Computed values

r²SCAN gives Re on Be's site in wurtzite BeO (P63mc) (remark: the spin is unsure) a μ_Re in the PAW sphere at defect charge state q = 0 of 0.75 μB, a μ_Re in the PAW sphere at defect charge state q = -1 of 1.44 μB, a μ_Re in the PAW sphere at defect charge state q = -3 of 1.38 μB and a μ_Re in the PAW sphere at defect charge state q = -4 of 0.70 μB.